Computed values

Formula, Symmetry, System, Method, Lattice parameter along the a axis [Å], Unit cell dimension c [Å], Volumetric mass density [g/cm3], Mean nearest-neighbour distance [Å], min. S–1NN distance [Å], Largest S–ligand distance in the first coordination shell [Å]
Sn7S2Se2Te3, "R-3m, #166", -1.2% equibiaxial strain in (0001), r2SCAN, 4.276, 74.62, 6.054, 3.008, 2.930, 2.935